{"compound": "CO2 adsorbed on aminated monoclinic HfO2 (001) with surface densities of 3.8 bridging NH2 and 3.8 bridging OH per nm²", "system": "adsorbed without dissociation, 0.95/nm²", "method": "r2SCAN+rVV10", "remark": "the surface is metastable, as it has a lower form; at best metastable, as a reacted form is lower in r2SCAN+rVV10", "substrate deformation energy E_def,sub [eV]": 0.84, "adsorbate preparation energy [eV]": 2.15, "interaction energy of the strained adsorbate and surface in the distortion/interaction analysis [eV]": -3.48, "E_ads,nl (nonlocal dispersion part of the adsorption energy) [eV]": -0.23, "zero-point vibrational energy difference upon adsorption [eV]": 0.06, "highest normal-mode wavenumber of the adsorbate in the harmonic approximation [cm⁻¹]": 1835}
{"compound": "reaction Si2H6* → 2 SiH3* on Rh(211) precovered with 1.7 hfac per nm²", "system": "1.78 nm² cell, hfac: hexafluoroacetylacetonate", "method": "r2SCAN+rVV10//rev-vdW-DF2", "remark": "not checked against measurements; an adsorbed state may be short-lived; only a state on top of the layer, and a chemisorbed one may have been missed; it may split as it lands; the layer has a lower arrangement that the search missed; the search may have missed a lower arrangement of the layer; the slab's lower magnetic state isn't used", "ΔE_rxn (species adsorbed separately) [eV]": -5.28}
{"compound": "the reaction CH3CH2I* → CH3CHI* + H* on Mo(110) precovered with 5.3 I per nm²", "system": "1.12 nm² cell", "method": "rev-vdW-DF2", "remark": "this method missed its lab check on clean surfaces' barriers; the barrier may be too high, as the path starts above the reactants' lowest state; the layer rearranges into a higher form than its reference, and a lower one may exist", "energy barrier for the surface reaction from the adsorbed initial state [eV]": 1.18, "transition-state energy relative to the gas-phase reactant [eV]": 0.41}
{"compound": "rearranged form of bare monoclinic ZrO2(001), after replacing 8.4 O per nm² by S", "system": "1.07 nm² supercell", "method": "RPBE//r2SCAN+rVV10", "remark": "a rebuilt layer, which a real surface needn't reach", "vacuum level shift relative to the unmodified surface, referenced to the electrostatic potential deep in the slab [eV]": 0.95}
{"compound": "wurtzite GaN", "space_group": "P63mc", "system": "Li on Ga's site next to Mn on Ga's site, charge 0, spin 1, about Cs symmetry, nucleus: N with 1 Mn at 1.71 Å, 2 Ga at 2.00 Å and 1 Li at 2.27 Å, 1.71 Å from the atom with the most spin", "method": "HSE06", "isotropic ¹⁴N hfcc [MHz]": -3.67, "¹⁴N dipolar HFCC A_dip (A∥ = A_iso + 2A_dip) [MHz]": -2.23, "¹⁴N NQCC [MHz]": 1.17, "asymmetry parameter of the electric-field-gradient (EFG) tensor": 0.61, "net unpaired spin inside the atomic Voronoi polyhedron [electrons]": -0.079, "l = 0 projected spin population in the atom's PAW sphere [electrons]": -0.004}
{"compound": "α-Al2O3", "space_group": "R-3c", "system": "complex of a Hf atom occupying an Al lattice site and a Zn atom occupying an Al lattice site, charge +1, spin 1/2, about C1 symmetry, nucleus: Hf with 6 O at 1.99 to 2.09 Å, part of the defect, 3.98 Å from the atom with the most spin", "method": "HSE06", "remark": "HSE06, which gave the structure, may spread the hole too far; the isotropic part lacks core polarization", "isotropic hyperfine coupling constant of ¹⁷⁷Hf [MHz]": -3.66, "¹⁷⁷Hf dipolar HFC A_dip (A∥ = A_iso + 2A_dip) [MHz]": 0.12}
{"compound": "amorphous SiO2 with 1.4 free OH groups per nm²", "system": "one impact of a neutral 5 eV F atom, normal incidence, impact line 0.34 Å from an O atom 0.6 Å below the top and 1.46 Å from a Si atom 1.2 Å below the top, slab at 0 K", "method": "r2SCAN+rVV10 on r2SCAN geometries", "remark": "not checked against measurements; one trajectory, not a mean; a learned potential made the glass", "net energy change after the F impact: relaxed slab with the F plus whatever left it at rest, minus pristine slab plus free F [eV]": -2.53}
{"compound": "solid In(tBu)3", "system": "crystalline molecular solid, P21/c symmetry, primitive-cell Z = 4", "method": "r2SCAN-D4//rev-vdW-DF2", "remark": "the same calculation in rev-vdW-DF2 missed its lab check on differences between like compounds; melting and decomposition are ignored; this method overstates metal-organics' vapor pressures, on average over tenfold; a very soft mode may overstate the entropy and pressure", "log10 VP (Pa, 0 °C)": 1.3, "log10 VP (Pa, 25 °C)": 2.6, "log10 VP (Pa, 50 °C)": 3.7, "log10 VP (Pa, 100 °C)": 5.5, "temperature at which the vapour pressure of the solid reaches 1 Torr [K]": 289}
{"compound": "interfacial N dangling bond backed by three Ga, with H added, in Si3N4 on the polar faces of GaN", "system": "interface 2 (Si3N4 on N-polar GaN(000-1)), 1.0 Å into the GaN", "method": "HSE06", "remark": "one site in one model; shallow levels aren't counted; a lower structure may be missing; a form with H as a separate proton is probably lower", "stable charge state across the GaN band gap [e]": 0.00}
{"compound": "HCOOH(ads) on Cl-precovered Ru(0001) with an Cl areal density of 5.9 × 10^14 cm⁻²", "system": "supercell area of 1.02 nm²", "method": "rev-vdW-DF2", "remark": "this method missed its lab check on clean surfaces", "adsorption energy E_ads (negative = bound) [eV]": -0.84, "change in E_ads with respect to the pristine surface (positive = less strongly bound) [eV]": 0.00}
{"compound": "wurtzite AlN", "system": "complex of a S atom occupying a N lattice site and a Zr atom occupying an Al lattice site, charge +1, spin 1/2, about Cs symmetry, nucleus: Al with 3 N at 1.85 to 1.86 Å and 1 S at 2.20 Å, 3.83 Å from the atom with the most spin", "method": "r2SCAN on HSE06 geometries", "aluminum-27 nuclear quadrupole coupling eQV_zz/h [MHz]": 11.0, "net unpaired spin inside the atomic Voronoi polyhedron [electrons]": 0.019}
{"compound": "H-passivated Si(001)-2×1", "system": "reaction GeH3SiH3(g) + H* → SiH3* + GeH4(g) (exchange with a surface group; the molecule's Si atom gives one of its own H atoms to the leaving group, and takes the surface's) at a surface Si atom, cell area 2.36 nm²", "method": "HSE06-D3(BJ)//r2SCAN+rVV10 with a ωB97M-V cluster correction", "remark": "not checked against measurements", "binding energy of the reactant to the surface (negative if bound) [eV]": -0.50, "E_rxn (non-interacting reactants to non-interacting products) [eV]": -0.20, "ΔE (separated reactants → adsorbed products, before desorption) [eV]": -0.39, "desorption energy of the gaseous byproduct [eV]": 0.19}
{"compound": "Al(111) surface, no adsorbates or surface termination groups", "system": "reaction TiCl4 → TiCl3* + Cl* (dissociative adsorption), 1.10 nm² supercell", "method": "RPBE//r2SCAN+rVV10", "remark": "not checked against measurements; a structure isn't fully relaxed", "E_ads of the unreacted molecule (negative = bound) [eV]": 0.09}
{"compound": "Si–N bond cleavage in Si(CH3)3-NHSiH3 (SiCN cluster model) by two HF molecules in aqueous solution", "system": "reactants plus 3 explicit H2O, preformed etchant complex conc. 1 M, associative mechanism", "method": "PBE0-D3(BJ)/SMD//B3LYP-D4", "remark": "this method missed its lab check; ωB97M-V's Si-N barriers are far below those from measured etch rates", "Gibbs energy of activation at 25 °C taken as the largest increase from the reactants or any preceding minimum [kJ/mol]": 40.3, "log10 of the reaction rate per bond in 1/s from the Eyring equation at 25 °C with the preassociated etchant complex at 1 M": 5.7}
{"compound": "adsorbed CCHCH2CHCCHCO on Pt(111)", "method": "rev-vdW-DF2", "net Bader charge of the adsorbate [e]": -0.27, "work function shift on adsorption at 1 adsorbate per 1.29 nm² [eV]": -0.71, "upper end of the adsorbate's harmonic vibrational spectrum [cm⁻¹]": 3031}
{"compound": "thermal ALD of ScSi on Sc/Si-terminated ScSi(010) (axes c < a < b) from Sc(acac)3, then Si2H6", "system": "doses: 10 Pa for 2 s then 100 Pa for 10 s, with 5 s purges, acac: acetylacetonate", "method": "a mean-field microkinetic model on optB88-vdW//rev-vdW-DF2 (worse than guessing on published processes)", "remark": "this model missed its lab check; the model has no silicide that is richer in Si; the precursor already loosens a ligand as it lands; the model has no sink for the precursor's carbon, so any that stays limits growth; no growth of ScSi, with solid SiC favoured; that may be false, as this functional puts deposition too far uphill", "net Sc growth per cycle at 100 °C [atoms/nm²]": 0.00, "net Sc growth per cycle at 200 °C [atoms/nm²]": 0.00, "net Sc growth per cycle at 400 °C [atoms/nm²]": 0.00}
{"compound": "Ir(111) surface, no adsorbates or surface termination groups", "system": "reaction Cu(acac)2 → Cu(acac)* + acac* (dissociative adsorption), 1.02 nm² supercell", "method": "r2SCAN+rVV10", "remark": "crowded by its periodic images; the saddle covers only a later part of the step", "difference in zero-point energy between the transition state and the adsorbed state [eV]": -0.02}
{"compound": "unpassivated germanium (100) in the p(2×2) tilted-dimer structure", "system": "Ru atom (bonded to 9 C, and to Ge of the surface) of intact adsorbed RuCp2, adsorption density 0.78 nm⁻²", "method": "r2SCAN on r2SCAN+rVV10 geometries", "remark": "partly dissociated, with a bond stretched by over 18%", "net Bader charge of the ruthenium atom in the ground state [e]": 0.50, "net Bader charge of the core-ionized ruthenium atom, core-hole charge included [e]": 0.21, "core-hole-induced increase in the adsorbate's Bader electron count (overestimates CT)": 0.46}
{"compound": "(0001)-oriented wurtzite Al0.67Sc0.33N between shorted (110)-oriented molybdenum electrodes", "system": "8 cation planes thick, ordered alloy with zigzag chains of the rarer cation, bcc Mo strained to fit the film, abrupt single-domain model, with Ru in place of the metal of the electrode's first plane at its top interface, polarized away from the top interface", "method": "r2SCAN+rVV10", "remark": "not checked against measurements; an electrode reconstructed", "n-type barrier-height shift at the top interface compared with the unmodified one [eV]": 0.53}
{"compound": "4H-SiC", "space_group": "P63mc", "system": "C on Si's site next to a vacancy of Si, in its lowest form at each charge", "method": "DD-r2SCAN", "remark": "the spin is unsure; not checked against measurements", "algebraically smallest eigenvalue of Pij, the elastic dipole tensor, in the 0 charge state (positive if the crystal expands) [eV]": -14.8, "intermediate eigenvalue of the elastic dipole tensor in charge state 0 (positive for lattice expansion) [eV]": -8.2, "P1 in the 0 charge state (elastic dipole principal values ordered P1 ≥ P2 ≥ P3, positive for dilatation of the crystal) [eV]": -5.3}
{"compound": "zinc-blende InP", "space_group": "F-43m", "system": "complex of the In vacancy and interstitial H, charge -1, spin 1/2, about Cs symmetry, nucleus: P with 4 In at 2.56 to 2.57 Å, 4.05 Å from the atom with the most spin", "method": "PBEsol on HSE06 geometries", "remark": "the isotropic part lacks core polarization; in a test radical the isotropic part was over 25% off the all-electron value", "isotropic hfcc a(³¹P) [MHz]": 26.1, "b(³¹P) (A∥ = a + 2b) [MHz]": 16.6}
{"compound": "gas-phase dissociative ionization e⁻ + TaCl(NMe2) → TaCl + NMe2⁺ (rearranged) + 2 e⁻", "method": "ωB97M-V//ωB97X-D3(BJ)", "remark": "not checked against measurements; a ground state's spin is unsure; spin-contaminated", "thermodynamic threshold (T = 0 K) [eV]": 9.94}
{"compound": "wurtzite ZnO", "system": "oxygen–zinc divacancy, net magnetization 1 μB (q = +1), 0 μB (q = 0)", "method": "DD-r2SCAN", "charge-state transition level (0/+) referenced to the VBM [eV]": 0.96, "charge-state transition level (0/+) under the CBM [eV]": 2.39}
{"compound": "O vacancy near the interface of amorphous Al2O3 on one-layer MoS2", "system": "2.1 Å into the amorphous Al2O3 from interface 1, total charge 0, reaction: the O vacancy + H2 → 2 H on its cations", "method": "RPBE", "remark": "one path at one site in one model; may include a change elsewhere in the stack; not checked against measurements", "ΔE‡ (forward) [eV]": 0.60, "energy of the transition state relative to the final state [eV]": 1.28, "reaction energy [eV]": -0.68}